Calculated properties

Crystal  Space group  System  Theory  Remark  Result
Cl on O's site in amorphous In-Ga-Zn oxide (In:Ga:Zn = 1:4:1)  -  at an O site originally bonded to Ga at 1.90 Å, Ga at 1.90 Å, Ga at 1.92 Å, Fermi level at the conduction band minimum, against ½Cl2 and ½O2  r²SCAN  a learned potential made the glass; not checked against measurements; one site in one model; may include the glass's own relaxation; includes a lasting rearrangement of the glass  formation energy (charge +1) 2.34 eV; formation energy (charge -1) 3.17 eV
interstitial H near the GeO2/Ge(001) interface  -  6.3 Å deep in the Ge from interface 1, bonds to 2 Ge at charge +1 vs. 1 Ge at charge -1  HISS  one site in one model; a metastable level in HSE06; its depth differs with its charge; the same calculation in HSE06 missed its lab check  transition level above valence band of Ge (0/-1) 0.28 eV
reaction Mo(Cp)* + O* → Mo(cyclo[CCHCHCHCH])* + OH* on Mo(111)  -  -  optB88-vdW//rev-vdW-DF2  this method puts whole depositions too far uphill  reaction energy (each species adsorbed separately) 0.92 eV
InGaZnO4 quenched into the amorphous state at 270 K ps⁻¹  -  O atom (bonded to 2 In and 2 Ga; 3.96 Å from the defect) at interstitial H (charge -1; as a hydroxyl; nearest metals Ga at 2.5 Å, Ga at 2.6 Å, Zn at 2.6 Å, In at 2.7 Å and Ga at 2.8 Å)  r²SCAN  not checked against measurements; a learned potential made the glass; it may ionize in a larger cell; metals trap two of the electrons, and in HSE06 such forms are almost never as stable as charge +1; includes a lasting rearrangement of the glass; without the cell's charged background, about 0.2 eV higher per unit of positive charge; with the core hole its sign may differ  initial-state O 1s binding-energy shift (relative to its element's mean in the defect-free film) 0.23 eV; initial-state O 1s binding-energy shift (relative to the same atom without the defect) 0.20 eV
beta-Ga2O3  #12  (F_O + V_O) complex, most stable configuration on the diffusion path  r²SCAN  the pair may not be bound; a rival form or path lies close; not checked against measurements  lowest principal value of the elastic dipole (positive if it expands the crystal) (charge +3, Fermi level at the valence band top) 3.4 eV; middle principal value of the elastic dipole (positive if it expands the crystal) (charge +3, Fermi level at the valence band top) 8.9 eV; highest principal value of the elastic dipole (positive if it expands the crystal) (charge +3, Fermi level at the valence band top) 13.6 eV
vacant O site near the boundary between non-crystalline Al2O3 and non-crystalline InGaZnO4  -  layer: amorphous InGaZnO4, distance from interface 2: 5.1 Å, bonded atoms: 2 In + 2 Zn  r²SCAN  one site in one model; one charge is only metastable; the glass itself may hold the carrier; includes a wider rearrangement of the stack; not converged with the cell's size; a lower structure may be missing; the same calculation in HSE06 missed its lab check  transition level above valence band of amorphous InGaZnO4 (+2/+1) 2.36 eV; transition level above valence band of amorphous InGaZnO4 (+2/0) 1.75 eV
a-Si3N4 with 4.3 NH2/nm² and 4.3 NH/nm²  -  reaction Ru(cymene)(chd) → Ru(cymene)* + chd (Ru(cymene)(chd) = (1,3-cyclohexadiene)(p-cymene)ruthenium), simulation cell cross-section 1.16 nm²  optB88-vdW//r2SCAN+rVV10  r2SCAN+rVV10 missed its lab check on barriers; a lower path may exist; its edge-sharing tetrahedra may be unusually reactive; one patch of a glass that a learned potential made; the slab has a lower form  activation barrier (from the adsorbed state) 2.79 eV; transition-state energy (relative to the separated reactants) 1.58 eV
amorphous In-Ga-Zn oxide (In:Ga:Zn = 2:1:2)  -  In atom (neighbours O at 2.02, 2.10, 2.20, 2.37 and 2.42 Å; nearest metal Zn at 3.15 Å; 2.07 Å from the defect) at an O vacancy (charge +2; the missing O was bonded to 2 In and 1 Zn; nearest metals In at 2.1 Å, In at 2.4 Å, Zn at 2.7 Å, Ga at 3.1 Å and Zn at 3.4 Å)  r²SCAN  such values missed their lab check, which had only other elements; a learned potential made the glass  quadrupole coupling C_Q of ¹¹⁵In -321 MHz; field-gradient asymmetry η 0.64
bond scission of adsorbed CH3CH2CH3 that gives CH3CH2CH2* and H* on ruthenium (10-11)  -  -  rev-vdW-DF2  this method missed its lab check  activation barrier from the adsorbed reactant 0.52 eV; energy of the transition state relative to the gas-phase reactant 0.06 eV
diamond cubic Si  Fd-3m  S on Si's site next to a vacancy of Si, charge +1, spin 1/2, about Cs symmetry, nucleus: Si with 4 Si at 2.35 to 2.36 Å, 3.83 Å from the atom with the most spin, mean of 2 alike  r2SCAN on HSE06 geometries  the isotropic part lacks core polarization  isotropic ²⁹Si hyperfine coupling a -30.3 MHz; axial ²⁹Si hyperfine coupling b (A∥ = a + 2b) -4.87 MHz
excess K atom in non-crystalline In2O3  -  q = +1 e, averaged over the simulation cells  PBEsol on r2SCAN geometries  not checked against measurements; a learned potential made the glass  barrier to migrate 10 Å from its lowest site 2.87 eV
amorphous In-Ga-Zn-O (In:Ga:Zn = 4:2:3)  -  In atom (bonded to 4 O at 2.04 to 2.15 Å), pristine structure from quench run 4  LAK on r2SCAN geometries  such values missed their lab check, which had only other elements; a learned potential made the glass  quadrupole coupling C_Q of ¹¹⁵In -210 MHz
an isolated pair of neutral Ti and Re atoms  -  lowest electronic state found, classical scattering by the repulsive part of the potential, by centre-of-mass energy  scalar-relativistic CCSD(T)  not checked against measurements; a point of its curve is missing; less sure, as one determinant describes the pair poorly  momentum-transfer cross section (at 100 eV) 3.89 Å²; momentum-transfer cross section (at 300 eV) 2.58 Å²; momentum-transfer cross section (at 1000 eV) 1.50 Å²; momentum-transfer cross section (at 3000 eV) 0.805 Å²
ionizing electron–PtCl(CO)2 collision in the gas phase that yields the PtCl(CO) cation, a neutral CO fragment and 2 free electrons  -  -  B2GP-PLYP-D3(BJ)//ωB97X-D3(BJ)  not checked against measurements  thermochemical threshold energy at 0 K 10.92 eV
SiO2/Al0.25Ga0.75N (polar faces)  -  Ga atom (bonded to 4 N at 1.92 to 1.95 Å; 1.4 Å into the Al0.25Ga0.75N from the interface at the N face (000-1) of Al0.25Ga0.75N) in a stack  r2SCAN ΔSCF on HSE06 geometries  atoms' shifts narrowly missed their lab check; one small model of the interface  core-level Ga 2p binding-energy shift (relative to the mean line inside the Al0.25Ga0.75N) 0.32 eV
amorphous HfO2 with 6.7 OH/nm²  -  reaction O-H* + Hf(OtBu)4 → O-Hf(OtBu)3* + tBuOH (Hf(OtBu)4 = tetrakis(tert-butoxo)hafnium) at a full inhibitor layer of (dimethylamino)trimethylsilane (bound by SiMe3(NMe2) + H* → SiC3H9* + C2H7N; 2.5 per nm²), simulation cell cross-section 1.19 nm²  r2SCAN+rVV10  not checked against measurements; a surface atom is drawn up, over an unknown barrier; one patch of a glass that a learned potential made  reaction energy (from the separated reactants to the adsorbed products) 0.14 eV; reaction energy (from the separated reactants to the separated products) 0.69 eV
α-quartz SiO2  -  Be_Si, total spin moment of 0 μB in the 0 charge state and 1 μB in the -1 charge state  r²SCAN  the spin is unsure; a lower electronic state was found; one vibration describes it poorly; from an extrapolated curve; such barriers missed their lab check, and real ones can be far lower  classical capture barrier from the configuration-coordinate curves (electron capture at charge 0) 0.06 eV
Σ5 (430)/(100)[001] asymmetric tilt grain boundary in bcc W  -  -  RPBE  the same calculation in r2SCAN missed its lab check  grain boundary energy 2.519 J/m²
the 180° domain wall on (11-20) in wurtzite Al0.667Yb0.333N  -  the armchair inversion boundary, one random arrangement of 240 sites  r2SCAN+rVV10  not checked against measurements; the path didn't fully converge  mean barrier for the wall to move one step, held flat 166 mJ/m²
bare wurtzite ZnO(10-10)  -  surface O atom (bonded to 3 Zn, and to Si of the adsorbate; 0.2 Å above the adsorbate-free surface's top heavy atom) beside the adsorbed product of the step SiMe3(NMe2) → SiMe3* + NMe2*, coverage 0.75 per nm²  r2SCAN ΔSCF on r2SCAN+rVV10 geometries  its lab check passed, but had no case like this; the product may have lower forms  core-level O 1s binding energy (from the vacuum level of the adsorbate-free surface, calibrated to one measured line) 536.55 eV; core-level O 1s binding-energy shift (relative to the substrate's own line) 1.08 eV; initial-state part of the O 1s shift (relative to the substrate's own line) 0.65 eV; final-state (screening) part of the O 1s shift (relative to the substrate's own line) 0.43 eV
CH3NCH2(ads) → CH3NCH(ads) + H(ads) on RhAl(110) with mixed Al/Rh termination  -  -  RPBE//rev-vdW-DF2  not checked against measurements  reaction energy (each species adsorbed separately) -0.33 eV
hexagonal La2O3  P-3m1  Ni on La's site, in its lowest form at each charge  DD-r2SCAN  not checked against measurements  transition level above valence band (-1/-2) 4.46 eV; pressure coefficient of the transition level's height above the valence band (-1/-2) 36 meV/GPa; pressure coefficient of the transition level's depth below the conduction band (-1/-2) -33 meV/GPa
an isolated pair of neutral B and Sr atoms  -  lowest electronic state found, relative to the separate atoms  scalar-relativistic ωB97M-V  not checked against measurements  interaction energy (0.125 Å apart) 8974.7 eV; interaction energy (0.15 Å apart) 6477.0 eV; interaction energy (0.2 Å apart) 3746.9 eV; interaction energy (0.25 Å apart) 2419.5 eV; interaction energy (0.3 Å apart) 1665.8 eV; interaction energy (0.35 Å apart) 1164.6 eV
gas-phase reaction e + GaH2(NH2) → GaH(NH2) + H⁺ + 2e  -  -  r2SCAN-D4//ωB97X-D3(BJ)  not checked against measurements  thermochemical threshold energy at 0 K 16.97 eV